First-principles data

With HSE06 on r2SCAN geometries, we obtain for an O atom (bonded to 1 In and 2 Ga; to 2 In and 2 Ga without the defect; 3.65 Å from the defect) at interstitial H (charge +1; as a hydroxyl; nearest metals Zn at 2.4 Å, In at 2.6 Å, Ga at 2.6 Å, In at 2.8 Å and In at 2.9 Å) in amorphous InGaZnO4 (cooled at 270 K/ps) (remark: such values missed their lab check; a learned potential made the glass) an electric quadrupole coupling constant C_Q of the O-17 nucleus of 3.80 MHz.